We ran r2SCAN+rVV10 on a gain peak (mostly the umbrella of CH3 bonded to Si) in the infrared difference spectrum (after less before, reacting groups only, field normal to the surface, 20 cm-1 line width) of the step O-H* + SiMe3(NMe2) → O-SiMe3* + HNMe2 on α-quartz SiO2(0001) surface with 9.7 geminal silanols/nm² (cell covering 1.4 square nanometres) (remark: not checked against measurements; the product may have lower forms) and found that its infrared intensity gained (per cell, as that of one line of the same height) is 17 km/mol.